formula & symmetry & system & theory & ΔE (PBEsol) with respect to the trial's reported lower-lying structure [meV/atom] \\
\hline
α-PtO$_2$ & P-3m1 & compare: structure & PBEsol against the same structure & 41 \\